Simulation summary

Rh₃CuGa₂ [No. 164] was studied in PBE, where its theoretical density equals 10.39 g/cm³, its energy above the convex hull of competing phases equals -48 meV per atom, its cohesive energy per atom equals 4.83 eV atom⁻¹ and its density of states at the Fermi level equals 0.49 per eV per atom.
Ni₃Al₃Si₄ [No. 107] was studied in r2SCAN, where its theoretical density equals 4.55 g/cm³, its cohesive energy per atom equals 4.61 eV atom⁻¹ and its density of states at the Fermi level equals 0.24 per eV per atom.